| compound | space group | theory | result |
|---|---|---|---|
| La3Ru2Ge3 | C2/m | r²SCAN | volume 24 Å³ per atom |
| tetragonal Zr3In2Ga | P4/mmm | GGA-PBEsol | density of states within about 0.2 eV of the Fermi level 0.713 states/eV per atom; shear modulus (Hill average) 54.40 GPa; Young's modulus (Hill average) 139.8 GPa; elastic constant C11 176.7 GPa; elastic constant C12 64.69 GPa; elastic constant C13 81.80 GPa |